Simulation summary

Q: What does r²SCAN with spin–orbit coupling give for TlPaGeO5 in C2/c, #15?
A: The valence spin splitting is 0.00 meV, the valence spin splitting coefficient α is 0.00 eV Å, the conduction spin splitting is 0.00 meV and the conduction spin splitting coefficient α is 0.00 eV Å.

Q: What does r²SCAN with spin–orbit coupling give for Hg2Cr2O8·H2O in C2/c, #15?
A: The valence spin splitting is 0.00 meV, the valence spin splitting coefficient α is 0.00 eV Å, the conduction spin splitting is 0.00 meV and the conduction spin splitting coefficient α is 0.00 eV Å.